Simulation summary

Calculations on YScAl2O6 (space group I-42m) with SevenNet-l3i5+D3(BJ) (machine-learned potential) (remark: without LO-TO splitting) yield a highest zone-center phonon frequency of 782 cm-1.
Calculations on Cs₂K₂NCl (space group Pm, no. 6) (cell parameters taken from Cs₂Rb₂NCl) with PBE+D3(BJ) yield a theoretical band gap of 0.00 eV.
With DFT (PBE), we obtain for ordered AlP₀.₂₅As₀.₇₅ (space group Pmm2, no. 25) a volume of 22.8 Å³/atom.
With DFT (PBEsol), we obtain for RuCo₂PdSi₈ (space group Pmmm, no. 47) a volume of 13.8 Å³/atom.
Calculations on SrPbTi₂O₆ (space group P4/mmm, no. 123) (biaxial ε∥ = +2%, (001) plane) with r2SCAN meta-GGA (remark: doubtful) yield a mean electron effective mass of 0.70 m_e.
Calculations on HMnO₂ (space group Pmn2₁, no. 31) with DFT (PBEsol) (remark: not the ground state) yield a largest spin moment on one atom of 3.658 μB.
Calculations on WC-type NbN with optB88-vdW (remark: without LO-TO splitting) yield a highest zone-center phonon frequency of 535 cm-1.
With optB88-vdW, we obtain for CoAuCu (space group P3m1) a volume of 14.1 Å³/atom.
With DFT (PBE), we obtain for Zr₂NiP (space group P2₁/m, no. 11) (biaxial ε∥ = +1.6%, (001) plane) a density of states within about 0.2 eV of the Fermi level of 0.789 states/eV per atom, an energy relative to the unstrained cell of 7.247 meV/atom and a mean in-plane stress, positive in tension of 4.150 GPa.
With DFT (PBEsol), we obtain for ordered Al₀.₅Sc₀.₅N (space group P3m1, no. 156) a formation energy of -1.66 eV/atom.
Calculations on LiCuO (space group Cmcm, no. 63) with SevenNet-l3i5 (machine-learned potential) yield an energy relative to the Cmme structure of -48.97 meV/atom.
With DFT (PBE), we obtain for GaAlO₃ (space group Cm, no. 8) (uniaxially strained by +3% along [100]) a volume of 10.4 Å³/atom.
Calculations on a sheet of HfSSe (ε_biax = +1.5% in plane) with rSCAN yield a mean electron effective mass of 0.45 m_e.
With DFT (PBEsol), we obtain for chalcopyrite CuInSe2 (space group I-42d) (-2% uniaxial strain along [001]) a theoretical band gap of 0.00 eV. In experiments on unstrained CuInSe2 (I-42d), the band gap is 1.06 eV.
Calculations on CsAsF₆ (space group R-3, no. 148) with PET-OMAD-S (machine-learned potential) yield a volume of 17.8 Å³/atom.
Calculations on ordered InTe₀.₅S₀.₅ (space group Ima2, no. 46) (at 2 GPa) with r2SCAN meta-GGA yield a lattice constant a of 6.763 Å, a lattice constant b of 8.110 Å, a lattice constant c of 8.114 Å, a density of 5.810 g/cm³, a mean distance to the nearest neighbour of 2.792 Å and a shortest distance from Te to its first shell of neighbours of 2.808 Å.
Calculations on MnFe₅Ni₆ (space group P4/mmm, no. 123) (under biaxial strain of -3% in the (001) plane, other dimensions fixed) with DFT (PBEsol) yield a density of states within about 0.4 eV of the Fermi level of 0.990 states/eV per atom, a spin polarisation near the Fermi level of -1.40 %, a largest spin moment on one atom of 2.376 μB and a mean in-plane stress, positive in tension of -15.51 GPa.
With r2SCAN meta-GGA, we obtain for ordered CaTi₀.₅Zr₀.₅O₃ (space group P4/mmm, no. 123) (at 2 GPa) a theoretical smallest direct gap of 3.025 eV.
Calculations on W₂MoReS₈ (space group Pmm2, no. 25) (cell parameters taken from W₂MoReSe₈) with r2SCAN+rVV10 yield a mean distance to the nearest neighbour of 2.419 Å and a mean distance from the S site to its 3 nearest neighbours of 2.429 Å.
With DFT (PBE), we obtain for Bi₂AsPO₈ (space group C2, no. 5) a formation energy of -1.58 eV/atom.
Calculations on a sheet of ordered Hf₀.₅Zr₀.₅O₂ (uniaxial ΔL/L0 = +1% along the in-plane direction orthogonal to a shortest lattice vector) with DFT (PBE) yield an electron affinity of 3.28 eV.
Calculations on VN (space group Fm-3m, no. 225) with r2SCAN meta-GGA (remark: without LO-TO splitting) yield a highest zone-center phonon frequency of 384 cm-1.
With DFT (PBE), we obtain for TaNb₂VO₁₀ (space group Pm, no. 6) a hole mass (harmonic mean over directions) of 2.228 m_e.
Calculations on InP (space group R-3m, no. 166) with PBE+D3(BJ) yield a theoretical smallest direct gap of 0.634 eV. In experiments on InP (cubic (-43m), F-43m), the band gap is 1.35 eV.